At the HISS level, interstitial H in amorphous In-Ga-Zn oxide (In:Ga:Zn = 5:1:3) (168-atom sample no. 3) (remark: a learned potential made the glass; the activation energy is too high, to judge by measurements) shows a long-range migration barrier from the lowest-energy site, charge state +1 of 1.54 eV.

At the HISS level, an O vacancy in amorphous Ga-Zn oxide (Ga:Zn = 2:1) (168-atom sample no. 4) (remark: a learned potential made the glass; not checked against measurements) shows a long-range migration barrier from the lowest-energy site, charge state +2 of 1.52 eV.

According to DD-PBE0, H_i in a-In-Zn-O (In:Zn = 1:5) (number of atoms: 150, sample index: 5) (remark: a learned potential made the glass; the activation energy is too high, to judge by measurements) has a long-range migration barrier from the lowest-energy site, charge state +1 of 1.24 eV.

According to hybrid DFT (HSE06), interstitial H in amorphous In-Ga-Zn oxide (In:Ga:Zn = 5:1:6) (162-atom sample no. 3) (remark: a learned potential made the glass; the activation energy is too high, to judge by measurements) has a long-range migration barrier from the lowest-energy site, charge state +1 of 1.29 eV.

According to hybrid DFT (HSE06), oxygen vacancy in amorphous In₂O₃ (mean value over samples) (remark: a learned potential made the glass; not checked against measurements) has a long-range migration barrier from the lowest-energy site, charge state +2 of 1.15 eV.

At the hybrid DFT (HSE06) level, interstitial H in a non-crystalline In-Ga-Zn mixed oxide (In:Ga:Zn = 10:1:1 by moles of metal) (number of atoms: 177, sample index: 4) (remark: a learned potential made the glass; the activation energy is too high, to judge by measurements) shows a long-range migration barrier from the lowest-energy site, charge state +1 of 1.48 eV.

According to HISS, missing oxygen atom in amorphous In-Zn oxide with an In-to-Zn atomic ratio of 1:1 (number of atoms: 162, sample index: 2) (remark: a learned potential made the glass; not checked against measurements; the highest saddle's energy is only estimated) has a long-range migration barrier from the lowest-energy site, charge state +2 of 1.41 eV.

According to HISS, O-vacancy defect in a-In-Ga-Zn-O of metal composition In:Ga:Zn = 1:4:1 (atomic) (number of atoms: 174, sample index: 3) (remark: a learned potential made the glass; not checked against measurements) has a long-range migration barrier from the lowest-energy site, charge state +2 of 1.54 eV.

At the DD-PBE0 level, H_i in a-In-Zn-O (In:Zn = 1:3) (number of atoms: 153, sample index: 2) (remark: a learned potential made the glass; the activation energy is too high, to judge by measurements) shows a long-range migration barrier from the lowest-energy site, charge state +1 of 1.53 eV.

At the hybrid DFT (HSE06) level, interstitial hydrogen in amorphous InGaZnO₄ (number of atoms: 168, sample index: 7) (remark: a learned potential made the glass; the activation energy is too high, to judge by measurements) shows a long-range migration barrier from the lowest-energy site, charge state +1 of 1.22 eV.

According to DD-PBE0, O-vacancy defect in a-In-Ga-Zn-O of metal composition In:Ga:Zn = 2:1:3 (atomic) (number of atoms: 162, sample index: 1) (remark: a learned potential made the glass; not checked against measurements; corrected for the glass's own relaxation) has a long-range migration barrier from the lowest-energy site, charge state +2 of 1.73 eV.

According to DFT (r2SCAN), H_i in a-Ga-Zn-O (Ga:Zn = 1:2) (number of atoms: 156, sample index: 2) (remark: a learned potential made the glass; the activation energy is too high, to judge by measurements) has a long-range migration barrier from the lowest-energy site, charge state +1 of 1.57 eV.

At the HSE06 (relaxed in HSE06) level, interstitial H in amorphous In-Zn oxide (In:Zn = 5:1) (174-atom sample no. 2) (remark: a learned potential made the glass; the activation energy is too high, to judge by measurements) shows a long-range migration barrier from the lowest-energy site, charge state +1 of 1.15 eV.

At the hybrid DFT (HSE06) level, interstitial H in a non-crystalline In-Ga-Zn mixed oxide (In:Ga:Zn = 4:1:1 by moles of metal) (number of atoms: 174, sample index: 6) (remark: a learned potential made the glass; the activation energy is too high, to judge by measurements) shows a long-range migration barrier from the lowest-energy site, charge state +1 of 1.74 eV.

At the hybrid DFT (HSE06) level, H_i in a-Ga-Zn-O (Ga:Zn = 1:1) (number of atoms: 162, sample index: 7) (remark: a learned potential made the glass; the activation energy is too high, to judge by measurements) shows a long-range migration barrier from the lowest-energy site, charge state +1 of 1.30 eV.

According to HISS, missing oxygen atom in amorphous In-Ga oxide with an In-to-Ga atomic ratio of 1:5 (number of atoms: 180, sample index: 2) (remark: a learned potential made the glass; not checked against measurements) has a long-range migration barrier from the lowest-energy site, charge state +2 of 1.55 eV.

At the DD-PBE0 level, missing oxygen atom in amorphous In-Ga oxide with an In-to-Ga atomic ratio of 3:1 (number of atoms: 180, sample index: 7) (remark: a learned potential made the glass; not checked against measurements) shows a long-range migration barrier from the lowest-energy site, charge state +2 of 1.52 eV.

According to hybrid DFT (HSE06), an O vacancy in amorphous In-Ga-Zn oxide (In:Ga:Zn = 2:1:1) (171-atom sample no. 5) (remark: a learned potential made the glass; not checked against measurements) has a long-range migration barrier from the lowest-energy site, charge state +2 of 1.46 eV.

At the HSE06 (relaxed in HSE06) level, H_i in a-In-Ga-O (In:Ga = 1:2) (number of atoms: 180, sample index: 4) (remark: a learned potential made the glass; the activation energy is too high, to judge by measurements) shows a long-range migration barrier from the lowest-energy site, charge state +1 of 1.57 eV.

At the DFT (r2SCAN) level, interstitial hydrogen in amorphous Ga₂O₃ (number of atoms: 180, sample index: 3) (remark: a learned potential made the glass; the activation energy is too high, to judge by measurements) shows a long-range migration barrier from the lowest-energy site, charge state +1 of 1.33 eV.

At the DD-PBE0 level, missing oxygen atom in amorphous Ga-Zn oxide with an Ga-to-Zn atomic ratio of 1:5 (number of atoms: 150, sample index: 2) (remark: a learned potential made the glass; not checked against measurements) shows a long-range migration barrier from the lowest-energy site, charge state +2 of 1.76 eV.

At the DD-PBE0 level, interstitial H in a non-crystalline In-Ga-Zn mixed oxide (In:Ga:Zn = 1:2:1 by moles of metal) (number of atoms: 171, sample index: 7) (remark: a learned potential made the glass; the activation energy is too high, to judge by measurements) shows a long-range migration barrier from the lowest-energy site, charge state +1 of 1.31 eV.

At the HISS level, interstitial H in amorphous Ga-Zn oxide (Ga:Zn = 5:1) (174-atom sample no. 3) (remark: a learned potential made the glass; the activation energy is too high, to judge by measurements) shows a long-range migration barrier from the lowest-energy site, charge state +1 of 1.57 eV.

At the DD-PBE0 level, interstitial H in a non-crystalline In-Ga-Zn mixed oxide (In:Ga:Zn = 3:1:1 by moles of metal) (number of atoms: 168, sample index: 1) (remark: a learned potential made the glass; the activation energy is too high, to judge by measurements) shows a long-range migration barrier from the lowest-energy site, charge state +1 of 1.31 eV.